First-principles data

## the aqueous cleavage of the Ge-Si bond of GeH2(SiH3)-SiH3 (a cluster model of SiGe) by F⁻, 4 further explicit waters, etchant at 1 mol/L, an alternative to the lowest path found, direct path with no adduct
ωB97M-V/C-PCM//B3LYP-D4 results
remark: this method missed its lab check; rough, as a constrained structure stands in for a saddle; ωB97M-V's barriers for Ge and SiGe are far above those from measured etch rates
Gibbs energy barrier at 25 °C (largest rise from the reactants or any minimum reached first): 171.0 kJ/mol

## aqueous Ge(OH)3-OGe(OH)3 + HF reaction (Ge–O cleavage, GeO2 cluster model), associative attack at 1 molar etchant, with 4 more water molecules included explicitly
LC-ωPBE-D3(BJ)/SMD//B3LYP-D4 results
remark: this method missed its lab check
Gibbs energy barrier at 25 °C (largest rise from the reactants or any minimum reached first, even off the path): 40.7 kJ/mol
log10 of the Eyring rate per bond in s⁻¹ (25 °C, 1 mol/L of etchant): 5.7

## aqueous GeH(SiH3)2-OH + HF reaction (Ge–O cleavage, SiGe cluster model), 3 extra explicit H2O, [etchant] = 1 M, direct, adduct-free alternative to the lowest pathway found
PBE0-D3(BJ)/SMD//B3LYP-D4 results
remark: this method missed its lab check
Gibbs energy barrier at 25 °C (largest rise from the reactants or any minimum reached first): 66.2 kJ/mol

## aqueous cleavage of the Si-H bond of SiH2(CH3)-H (a cluster model of hydrogen-rich SiC or SiCO) by F⁻, with 3 extra explicit water molecules and 1 M etchant, via an associative route other than the lowest route identified
PBE0-D3(BJ)/SMD//B3LYP-D4 results
remark: this method missed its lab check; rough, as a constrained structure stands in for a saddle
Gibbs energy barrier at 25 °C (largest rise from the reactants or any minimum reached first): 108.4 kJ/mol

## the aqueous cleavage of the Si-Ge bond of Si(GeH3)(OH)2-GeH3 (a cluster model of SiGe) by water, no further explicit waters, etchant at 1 mol/L, an alternative to the lowest path found, direct path with no adduct
LC-ωPBE-D3(BJ)/SMD//B3LYP-D4 results
remark: this method missed its lab check; ωB97M-V's barriers for Ge and SiGe are far above those from measured etch rates
Gibbs energy barrier at 25 °C (largest rise from the reactants or any minimum reached first): 146.4 kJ/mol

## aqueous cleavage of the B-O bond of BF2-OSi(OH)3 (a cluster model of borosilicate glass) by F⁻ with NH4⁺, 3 additional explicit water molecules, 1 M preassociated etchant, associative pathway
ωB97M-V/SMD//B3LYP-D4 results
remark: this method missed its lab check
Gibbs energy barrier at 25 °C (largest rise from the reactants or any minimum reached first, even off the path): 107.4 kJ/mol
log10 of the Eyring rate per bond in s⁻¹ (25 °C, 1 mol/L of preassociated etchant): -6.0

## aqueous cleavage of the Ga-O bond of Ga(OH)2(H2O)-OSn(OH)3 (a cluster model of an oxide of In, Ga, Zn or Sn, such as IGZO or ITO) by oxalic acid, 1 M etchant, 3 more waters treated explicitly, bond from the metal to the incoming group forms first
r2SCAN-D4/SMD//B3LYP-D4 results
remark: this method missed its lab check; the metal has fewer neighbors than in many solids, so may react far more easily than its film; the metal may hold too few waters; ωB97M-V's barriers on metals are below measured ones; forms with a further bridge, which can be much lower, were left out
Gibbs energy barrier at 25 °C (largest rise from the reactants or any minimum reached first): 49.5 kJ/mol
log10 of the Eyring rate per bond in s⁻¹ (25 °C, 1 mol/L of etchant): 4.1

## reaction of aqueous OH⁻ and N(CH3)4⁺ with SiH2(SiH3)-H that breaks its Si-H bond (a cluster representing silicon), 3 additional explicit water molecules, 1 M preassociated etchant, associative pathway
LC-ωPBE-D3(BJ)/SMD//B3LYP-D4 results
remark: this method missed its lab check
Gibbs energy barrier at 25 °C (largest rise from the reactants or any minimum reached first): 65.3 kJ/mol
log10 of the Eyring rate per bond in s⁻¹ (25 °C, 1 mol/L of preassociated etchant): 1.4

## the aqueous oxidation of the Si-Si bond of Si(OH)3-SiH2F (a cluster model of silicon) by H2O2, 3 further explicit waters, etchant at 1 mol/L, multistep oxidation
LC-ωPBE-D3(BJ)/SMD//B3LYP-D4 results
remark: this method missed its lab check
Gibbs energy barrier at 25 °C (largest rise from the reactants or any minimum reached first): 81.2 kJ/mol
log10 of the Eyring rate per bond in s⁻¹ (25 °C, 1 mol/L of etchant): -1.4

## aqueous Sn(OH)F2-OSn(OH)3 + HCl reaction (Sn–O cleavage, SnO2 cluster model), 3 more waters included explicitly, 1 mol dm⁻³ etchant with its components already associated, metal first takes up the new ligand
ωB97M-V/C-PCM//B3LYP-D4 results
remark: this method missed its lab check; the metal has fewer neighbors than in many solids, so may react far more easily than its film; the metal may hold too few waters; ωB97M-V's barriers on metals are below measured ones; forms with a further bridge, which can be much lower, were left out
Gibbs energy barrier at 25 °C (largest rise from the reactants or any minimum reached first): 62.8 kJ/mol
log10 of the Eyring rate per bond in s⁻¹ (25 °C, 1 mol/L of preassociated etchant): 1.8

## wet-chemical oxidation of the Si-Si bond in the SiGe model cluster Si(OH)3-Si(SiH3)2GeH3 by aqueous peracetic acid, microsolvated by 3 additional H2O, c(etchant) = 1 mol/L, oxidation in multiple steps
ωB97M-V/SMD//B3LYP-D4 results
remark: this method missed its lab check
Gibbs energy barrier at 25 °C (largest rise from the reactants or any minimum reached first): 68.5 kJ/mol
log10 of the Eyring rate per bond in s⁻¹ (25 °C, 1 mol/L of etchant): 0.8
log10 of the second-order Eyring rate constant per bond in L mol⁻¹ s⁻¹ (25 °C, dilute limit): 0.8

## the aqueous oxidation of the Si-Si bond of SiH2(OH)-SiH2BH3⁻ (a cluster model of boron-doped silicon) by peracetic acid, 3 further explicit waters, etchant at 1 mol/L, a second alternative to the lowest path found, one-step oxidation
ωB97M-V/SMD//B3LYP-D4 results
remark: this method missed its lab check
Gibbs energy barrier at 25 °C (largest rise from the reactants or any minimum reached first): 104.1 kJ/mol